Calculated properties

orthorhombic Rb2LiVS4(010) surface (space group Fddd), 13.0 Å film
functional: HSE06
calculated bandgap energy: 2.29 eV

tetragonal NiSe(001) surface (space group P42/mnm), 10.7 Å film
functional: PET-OMat-S (machine-learned potential)
E_surf: 0.66 J/m²

tetragonal Zr3Pd5(110) surface (space group P4/mmm), 4.9 Å film
functional: r²SCAN
average distance from each atom to its closest neighbor: 2.652 Å
film thickness measured between the outermost atomic centers: 2.388 Å
shortest interatomic contact: 2.622 Å

tetragonal BaCuSn (space group P4/nmm), strontium on the barium site, 1 in 8
functional: PBEsol
energy of substitution: -0.03 eV